Simulation summary

DFT (r2SCAN) gives Sc₄Mo₂Zn₃C₃ (space group C2/c, monoclinic) an average volume of scandium atoms by Bader partitioning of 10.9 Å³, an average volume of molybdenum atoms by Bader partitioning of 15.7 Å³, an average volume of zinc atoms by Bader partitioning of 22.6 Å³ and an average volume of carbon atoms by Bader partitioning of 13.6 Å³. r2SCAN+rVV10 predicts that BiIn2Te4 (space group P4/nnc) has an average volume of bismuth atoms by Bader partitioning of 33.4 Å³, an average volume of indium atoms by Bader partitioning of 22.1 Å³ and an average volume of tellurium atoms by Bader partitioning of 42.9 Å³. r2SCAN+U predicts that CsVOF₃ (space group Pbam, orthorhombic) has an average volume of cesium atoms by Bader partitioning of 34.2 Å³, an average volume of vanadium atoms by Bader partitioning of 7.2 Å³, an average volume of oxygen atoms by Bader partitioning of 18.1 Å³ and an average volume of fluorine atoms by Bader partitioning of 14.3 Å³. DFT (r2SCAN) predicts that ZnMnSnSe₄ (space group Imma, orthorhombic) has an average volume of zinc atoms by Bader partitioning of 15.7 Å³, an average volume of manganese atoms by Bader partitioning of 12.0 Å³, an average volume of tin atoms by Bader partitioning of 17.3 Å³ and an average volume of selenium atoms by Bader partitioning of 30.3 Å³. DFT (r2SCAN) predicts that TaVS (space group P2₁/c, monoclinic) has an average volume of tantalum atoms by Bader partitioning of 16.8 Å³, an average volume of vanadium atoms by Bader partitioning of 10.6 Å³ and an average volume of sulfur atoms by Bader partitioning of 16.4 Å³. r2SCAN+U predicts that MgTi₂O₄ (space group P1, triclinic) has an average volume of magnesium atoms by Bader partitioning of 5.2 Å³, an average volume of titanium atoms by Bader partitioning of 8.2 Å³ and an average volume of oxygen atoms by Bader partitioning of 14.2 Å³. DFT (r2SCAN) predicts that Li6Ir2O7 (space group P-1) has an average volume of lithium atoms by Bader partitioning of 3.0 Å³, an average volume of iridium atoms by Bader partitioning of 11.9 Å³ and an average volume of oxygen atoms by Bader partitioning of 13.9 Å³. DFT (r2SCAN) gives GaAlBi (space group P2₁/m, monoclinic) an average volume of gallium atoms by Bader partitioning of 22.5 Å³, an average volume of aluminum atoms by Bader partitioning of 14.7 Å³ and an average volume of bismuth atoms by Bader partitioning of 32.9 Å³. DFT (r2SCAN) predicts that Zr9Pt11 (space group I4/m) has an average volume of zirconium atoms by Bader partitioning of 12.9 Å³ and an average volume of platinum atoms by Bader partitioning of 23.2 Å³. DFT (r2SCAN) gives Ti₄VIr₅ (space group Pmmm, orthorhombic) an average volume of titanium atoms by Bader partitioning of 8.9 Å³, an average volume of vanadium atoms by Bader partitioning of 9.1 Å³ and an average volume of iridium atoms by Bader partitioning of 20.3 Å³. DFT (r2SCAN) gives V₆CN₃ (space group R3, rhombohedral) an average volume of vanadium atoms by Bader partitioning of 9.8 Å³, an average volume of carbon atoms by Bader partitioning of 10.7 Å³ and an average volume of nitrogen atoms by Bader partitioning of 9.6 Å³. DFT (r2SCAN) gives Y2MnIr3 (space group R-3m) an average volume of yttrium atoms by Bader partitioning of 14.2 Å³, an average volume of manganese atoms by Bader partitioning of 12.2 Å³ and an average volume of iridium atoms by Bader partitioning of 22.0 Å³. DFT (r2SCAN) gives Ca2Pt4CuGe3 (space group P-4m2) an average volume of calcium atoms by Bader partitioning of 13.3 Å³, an average volume of platinum atoms by Bader partitioning of 23.6 Å³, an average volume of copper atoms by Bader partitioning of 13.3 Å³ and an average volume of germanium atoms by Bader partitioning of 16.0 Å³. DFT (r2SCAN) predicts that Sr₃Ag₃Au (space group C2/m, monoclinic) has an average volume of strontium atoms by Bader partitioning of 22.1 Å³, an average volume of silver atoms by Bader partitioning of 34.9 Å³ and an average volume of gold atoms by Bader partitioning of 32.0 Å³. r2SCAN+U gives Sr₂Cu(SeO₃)₂Cl₂ (space group P2₁/c, monoclinic) an average volume of strontium atoms by Bader partitioning of 17.3 Å³, an average volume of copper atoms by Bader partitioning of 9.7 Å³, an average volume of selenium atoms by Bader partitioning of 15.1 Å³, an average volume of chlorine atoms by Bader partitioning of 27.5 Å³ and an average volume of oxygen atoms by Bader partitioning of 13.7 Å³. DFT (r2SCAN) gives HfZr₅ (space group P-62m, hexagonal) an average volume of hafnium atoms by Bader partitioning of 27.6 Å³ and an average volume of zirconium atoms by Bader partitioning of 22.4 Å³. DFT (r2SCAN) predicts that LaOs₂B₂ (space group Fddd, orthorhombic) has an average volume of lanthanum atoms by Bader partitioning of 20.2 Å³, an average volume of osmium atoms by Bader partitioning of 19.2 Å³ and an average volume of boron atoms by Bader partitioning of 9.2 Å³. DFT (r2SCAN) predicts that Y4Pd3Cu (space group Pmm2) has an average volume of yttrium atoms by Bader partitioning of 16.6 Å³, an average volume of palladium atoms by Bader partitioning of 28.7 Å³ and an average volume of copper atoms by Bader partitioning of 24.9 Å³. r2SCAN+U gives Tl₂Ra₂Ca₂Cu₃O₁₀ (space group Imm2, orthorhombic) an average volume of thallium atoms by Bader partitioning of 19.3 Å³, an average volume of radium atoms by Bader partitioning of 25.5 Å³, an average volume of calcium atoms by Bader partitioning of 11.1 Å³, an average volume of copper atoms by Bader partitioning of 10.8 Å³ and an average volume of oxygen atoms by Bader partitioning of 13.4 Å³. DFT (r2SCAN) predicts that TiGa₃ (space group I4/mmm, tetragonal) has an average volume of titanium atoms by Bader partitioning of 11.1 Å³ and an average volume of gallium atoms by Bader partitioning of 16.8 Å³. r2SCAN+U+rVV10 gives NaCuCl₃ (space group P-1, triclinic) an average volume of sodium atoms by Bader partitioning of 9.2 Å³, an average volume of copper atoms by Bader partitioning of 11.3 Å³ and an average volume of chlorine atoms by Bader partitioning of 30.1 Å³. r2SCAN+U gives CuZn₂Ta₂O₈ (space group C2/c, monoclinic) an average volume of copper atoms by Bader partitioning of 9.2 Å³, an average volume of zinc atoms by Bader partitioning of 9.3 Å³, an average volume of tantalum atoms by Bader partitioning of 9.3 Å³ and an average volume of oxygen atoms by Bader partitioning of 12.4 Å³. DFT (r2SCAN) gives Mg₃AgZn₂ (space group Cmmm, orthorhombic) an average volume of magnesium atoms by Bader partitioning of 6.3 Å³, an average volume of silver atoms by Bader partitioning of 30.5 Å³ and an average volume of zinc atoms by Bader partitioning of 27.9 Å³. DFT (r2SCAN) predicts that Ca₆N₃HBr₂ (space group P-3m1, trigonal) has an average volume of calcium atoms by Bader partitioning of 13.5 Å³, an average volume of nitrogen atoms by Bader partitioning of 21.3 Å³, an average volume of hydrogen atoms by Bader partitioning of 16.5 Å³ and an average volume of bromine atoms by Bader partitioning of 32.4 Å³. DFT (r2SCAN) gives Sc₆MgPd₅ (space group Immm, orthorhombic) an average volume of scandium atoms by Bader partitioning of 11.6 Å³, an average volume of magnesium atoms by Bader partitioning of 8.0 Å³ and an average volume of palladium atoms by Bader partitioning of 28.8 Å³. DFT (r2SCAN) gives NaPd₆InO₈ (space group Pm-3, cubic) an average volume of sodium atoms by Bader partitioning of 8.1 Å³, an average volume of palladium atoms by Bader partitioning of 14.5 Å³, an average volume of indium atoms by Bader partitioning of 11.4 Å³ and an average volume of oxygen atoms by Bader partitioning of 10.3 Å³. r2SCAN+rVV10 gives BiInSn2Te5 (space group Cmc21) an average volume of bismuth atoms by Bader partitioning of 26.2 Å³, an average volume of indium atoms by Bader partitioning of 22.8 Å³, an average volume of tin atoms by Bader partitioning of 29.1 Å³ and an average volume of tellurium atoms by Bader partitioning of 39.4 Å³. DFT (r2SCAN) gives AuSn₂S (space group R-3m, rhombohedral) an average volume of gold atoms by Bader partitioning of 25.9 Å³, an average volume of tin atoms by Bader partitioning of 20.6 Å³ and an average volume of sulfur atoms by Bader partitioning of 24.4 Å³. DFT (r2SCAN) gives La₂GdMg₃Ir₂Pd (space group Amm2, orthorhombic) an average volume of lanthanum atoms by Bader partitioning of 22.7 Å³, an average volume of gadolinium atoms by Bader partitioning of 18.9 Å³, an average volume of magnesium atoms by Bader partitioning of 7.8 Å³, an average volume of iridium atoms by Bader partitioning of 35.8 Å³ and an average volume of palladium atoms by Bader partitioning of 40.7 Å³. DFT (r2SCAN) predicts that Mg₃Pd₂Pt₂ (space group C2/m, monoclinic) has an average volume of magnesium atoms by Bader partitioning of 5.3 Å³, an average volume of palladium atoms by Bader partitioning of 22.4 Å³ and an average volume of platinum atoms by Bader partitioning of 24.1 Å³. DFT (r2SCAN) predicts that Ca2Pt6ZnB (space group R-3m) has an average volume of calcium atoms by Bader partitioning of 13.1 Å³, an average volume of platinum atoms by Bader partitioning of 22.2 Å³, an average volume of zinc atoms by Bader partitioning of 12.6 Å³ and an average volume of boron atoms by Bader partitioning of 5.2 Å³. r2SCAN+U predicts that Mg₃₀CoCrO₃₂ (space group P4/mmm, tetragonal) has an average volume of magnesium atoms by Bader partitioning of 4.5 Å³, an average volume of cobalt atoms by Bader partitioning of 10.9 Å³, an average volume of chromium atoms by Bader partitioning of 7.7 Å³ and an average volume of oxygen atoms by Bader partitioning of 13.9 Å³.